First-principles data

Q: What does r²SCAN on r²SCAN+rVV10 geometries give for a surface Mo atom (bonded to 10 Mo, and to C of the adsorbate; level with the adsorbate-free surface's top heavy atom; one of 5 alike) beside reacted GaMe3 (split into CH3Ga (on Mo) and 2 × CH3 (on Mo)) on Mo(110) (clean surface) (coverage 0.89 per nm²) (remark: other products may be lower)?
A: The Bader charge on Mo in the ground state is 0.14 e, the q$_{Bader}$(Mo) with the core hole (hole charge included) is -0.30 e and the difference between the highest and lowest initial-state Mo 3d5/2 shifts of like atoms is 0.08 eV.